Simulation summary

## beta′-MoO3(1 0 0) (P2_1/c)
r2SCAN+U results
remark: perhaps lowered by a distortion
surface energy: 0.6 J/m²

## NbV5Ni4Si2 (Imma)
r2SCAN results
volume: 13 Å³ per atom

## Li5Si2(01-12) (R-3m)
r2SCAN+rVV10 results
work function: 2.4 eV

## Hf2Ti2C3 (C2/m)
r2SCAN results
energy of formation: -0.9 eV per atom

## ScZrIrPtSb2 (R3m)
HSE06 results
energy of formation: -1.3 eV per atom

## Hf2B2O7 (Pmn2_1)
a learned potential, on a structure that the potential relaxed and DFT didn't results
volume by a learned potential, on a structure that it relaxed and DFT didn't: 9.59 Å³ per atom
formation energy by a learned potential, on a structure that it relaxed and DFT didn't: -3.276 eV per atom
energy above rivals by a learned potential, on a structure that it relaxed and DFT didn't: 102 meV per atom

## CsIn2Te4 (I422)
r2SCAN+rVV10 results
remark: the magnetic order is undecided
net moment: 0.1 μB per atom

## Ca3Si8H (R-3m), (0001) surface
r2SCAN results
remark: on (0001), with the saddle 0.02 eV below the gas
barrier to splitting gaseous H2O in r2SCAN: 0.00 eV